crystal & case & method & remark & result \\
\hline
hydrogenated amorphous silicon, with 10% H (modelled as H12Si108) & reaction Si-Si + H2S → Si-SH + H-Si of one molecule with one Si-Si bond, lowest found in a search over such bonds & PBE0-D3(BJ) on r2SCAN+rVV10 geometries & barely checked against measurements; a learned potential made the glass; some cells of the glass have a lower form; probably about 0.2 eV too low, to judge by coupled cluster on molecules & transition-state energy relative to the gas-phase molecule and pristine glass 0.21 eV \\
α-cristobalite SiO2(101) with 4.9 NH2 per nm² & etch step (*O)3SiF + HF(g) + H2O(g) → (*O)2SiF2 + *OH + H2O(g) (HF breaking the Si-O back bond, with H2O as the proton's relay), 1.63 nm² slab model & r2SCAN+rVV10 & this method missed its lab check on barriers; the surface is metastable, as it has a lower form & E_TS (relative to separated reactants) 0.05 eV; energy barrier for the back reaction from the adsorbed product complex 0.54 eV \\